Calculated properties

When Zn substituting for In (site 2 of 3) in ScIn3Ga4N8 (Pm) (1 in 6) is calculated with r2SCAN, the lattice constant a is 5.807 angstrom, the cell length b is 3.326 angstrom, the length of lattice vector c is 10.82 angstrom, the ⟨d⟩ from the doped site to its 4 NNs is 2.038 angstrom and the atomic volume change ΔΩ/Ω_0 is -1.567 %.
We ran PBEsol on CeTi2O6 (P-31m) and found that its lattice constant a is 5.070 angstrom and its length of lattice vector c is 4.840 angstrom.
We ran HSE06 on double perovskite Sr2YSbO6 and found that its lattice constant a is 5.799 angstrom, its cell length b is 5.857 angstrom and its length of lattice vector c is 10.05 angstrom.
When NbC (P-6m2) is calculated with r2SCAN, the lattice constant a is 3.059 angstrom, the length of lattice vector c is 2.863 angstrom, the mass density is 7.508 g/cm³, the avg. NN distance r_NN is 2.274 angstrom and the mean nearest-neighbour (NN) distance of niobium for a coordination number of 6 is 2.274 angstrom. Experiment gives NbC (face-centred cubic, Fm-3m) a density of 7.8 g/cm³.